Ba3B2S6 (C2/c, #15)
functional: r2SCAN+rVV10 shifted to the HSE06 gap
refractive index at 589 nm (at 40° from a): 2.05
refractive index at 589 nm (at 30° from c): 2.22
refractive index at 589 nm (along b): 2.22

Tl6SI4 (P4/mnc, #128)
functional: r2SCAN+rVV10 shifted to the HSE06 gap
refractive index at 589 nm (across c): 2.85
refractive index at 589 nm (along c): 3.07

FrNiO2 (C2/m, #12)
functional: r2SCAN+U shifted to the HSE06 gap
refractive index at 589 nm (along b): 1.67
refractive index at 589 nm (at 18° from a): 1.99
refractive index at 589 nm (at 20° from c): 2.36

SrScS2F (P4/mmm, #123)
functional: r2SCAN shifted to the HSE06 gap
refractive index at 589 nm (across c): 2.52
refractive index at 589 nm (along c): 2.05

FrRbAt2O6 (Pm)
functional: r2SCAN shifted to the HSE06 gap + spin-orbit coupling
refractive index at 589 nm (along c): 2.25
refractive index at 589 nm (along a): 2.41
refractive index at 589 nm (along b): 2.54

MnV5Cl12 (C2/m, #12)
functional: r2SCAN+U+rVV10 shifted to the HSE06 gap
refractive index at 589 nm (perpendicular to the ab plane): 1.85
refractive index at 589 nm (at 30° from a): 1.93
refractive index at 589 nm (at 30° from b): 1.94

K3TlFe2Cl9 (Cm, #8)
functional: r2SCAN+U+rVV10 shifted to the HSE06 gap
refractive index at 589 nm (along b): 2.32
refractive index at 589 nm (along a): 2.39
refractive index at 589 nm (along c): 2.61

C4H4CoN2O6V2 (C2/c, #15)
functional: r2SCAN+rVV10 shifted to the HSE06 gap
refractive index at 589 nm (at 15° from c): 1.95
refractive index at 589 nm (at 37° from a): 2.17
refractive index at 589 nm (along b): 2.28

C14H12N4O3 (P-1)
functional: r2SCAN+rVV10 shifted to the HSE06 gap
refractive index at 589 nm (at 29° from b): 1.58
refractive index at 589 nm (at 18° from a): 1.88
refractive index at 589 nm (at 33° from c): 2.09

Cu3O3F (P-1, #2)
functional: r2SCAN shifted to the HSE06 gap
refractive index at 589 nm (at 43° from b): 2.44
refractive index at 589 nm (at 33° from a): 3.35
refractive index at 589 nm (at 56° from b): 3.88

Ba3MgRe2N6 (P-3m1, #164)
functional: r2SCAN shifted to the HSE06 gap
refractive index at 589 nm (across c): 2.57
refractive index at 589 nm (along c): 2.50

In2VTe4 (P-3m1)
functional: r2SCAN+rVV10 shifted to the HSE06 gap
refractive index at 589 nm (across c): 3.20
refractive index at 589 nm (along c): 3.40